At the DFT (PBEsol) level, orthorhombic RuTeSe in Pmn2₁ shows an electron effective mass of 0.75 electron masses.

According to DFT (PBEsol), monoclinic InAuS₃ in Cc (ε_biax = +1.5% in the (001) plane, all other strains zero) has an electron effective mass of 0.74 electron masses.